{"formula": "α-Al2O3", "sg": "R-3c", "case": "Ga on Al's site, charge -2, Ga relaxed off the site", "xc": "HSE06 (partly with r2SCAN force constants) + T-matrix", "remark": "not checked against measurements; the defect's scattering is probably a little low; a charged defect's resonance can depend on the cell's size", "lowest frequency of resonant phonon scattering, identified from phase shifts, sharp or broad [THz]": 3.2}
{"formula": "B4 OZn", "case": "Mo_{Zn} center, in the q = +4 charge state", "xc": "PBEsol (partly with r2SCAN force constants) + T-matrix", "remark": "not checked against measurements; the defect's scattering is probably a little low; a charged defect's resonance can depend on the cell's size; the change in the bonds probably reaches beyond the atoms calculated; rough, as a distortion around the defect is nearly unstable", "lowest frequency of resonant phonon scattering, identified from phase shifts, sharp or broad [THz]": 1.6}
{"formula": "β-N4Si3", "case": "O_{i} center, in the q = -2 charge state", "xc": "PBEsol (partly with r2SCAN force constants) + T-matrix", "remark": "not checked against measurements; the defect's scattering is probably a little low; a charged defect's resonance can depend on the cell's size; this method makes the pure crystal's conductivity far too high", "lowest frequency of resonant phonon scattering, identified from phase shifts, sharp or broad [THz]": 5.7}
{"formula": "3C-SiC", "sg": "F-43m", "case": "Sr on C's site, charge +4", "xc": "HSE06 (partly with r2SCAN force constants) + T-matrix", "remark": "not checked against measurements; the defect's scattering is probably a little low; a charged defect's resonance can depend on the cell's size; from a small supercell, whose images affect the defect strongly; rough, as an atom is too loosely held to be harmonic", "lowest frequency of resonant phonon scattering, identified from phase shifts, sharp or broad [THz]": 1.3}
{"formula": "C", "sg": "Fd-3m, cubic", "case": "Pt_{C} center, in the q = +2 charge state", "xc": "r2SCAN + T-matrix", "remark": "not checked against measurements", "lowest frequency of resonant phonon scattering, identified from phase shifts, sharp or broad [THz]": 4.8}
{"formula": "GaInO4Zn", "sg": "R3m, rhombohedral", "case": "vanadium at the Zn position, ordered structure, charge state +1, 2 unpaired electrons", "xc": "HSE06 (partly with r2SCAN force constants) + T-matrix", "remark": "not checked against measurements; the defect's scattering is probably a little low; a charged defect's resonance can depend on the cell's size; leaves out scattering by the defect's spin or reorientation; the real, disordered material conducts heat much less well", "lowest frequency of resonant phonon scattering, identified from phase shifts, sharp or broad [THz]": 3.1}
{"formula": "zinc-blende GeSi", "sg": "F-43m", "case": "W on Si's site, ordered model, neutral, 2 unpaired electrons", "xc": "HSE06 (partly with r2SCAN force constants) + T-matrix", "remark": "not checked against measurements; leaves out scattering by the defect's spin or reorientation; from a small supercell, whose images affect the defect strongly; the real, disordered material conducts heat much less well", "lowest frequency of resonant phonon scattering, identified from phase shifts, sharp or broad [THz]": 1.9}
{"formula": "α-Ge", "case": "Sr_{Ge} center, charge state -2, Sr relaxed off-center, resembling an interstitial–vacancy pair", "xc": "r2SCAN + T-matrix", "remark": "not checked against measurements; rough, as an atom is too loosely held to be harmonic", "lowest frequency of resonant phonon scattering, identified from phase shifts, sharp or broad [THz]": 0.87}